crystal, theory, remark, enthalpy of reaction at 298 K [eV]
the reaction IrCp(CO)2(g) + 25/4 O2(g) → Ir(s) + 5 CO2(g) + 2 CO(g) + 5/2 H2O(g), CCSD(T) with measured sublimation enthalpies, -, -27.29
reaction MoO2Br2(g) + 2/3 NH3(g) → Mo(s) + 1/3 N2(g) + O2(g) + 2 HBr(g), ωB97M-V with measured sublimation enthalpies, this method missed its lab check, 4.21